Pb₂EuS₃ [P3̄m1]; r²SCAN+rVV10; calculated bandgap: 0.0 eV
LaP2 [Cc]; GW (G0W0 from r²SCAN); calculated bandgap: 1.0 eV
Ag₂PO₄ [P2₁/m]; HSE06; calculated bandgap: 0.0 eV
PbHg₂O₄ [C2/m]; HSE06; calculated bandgap: 0.9 eV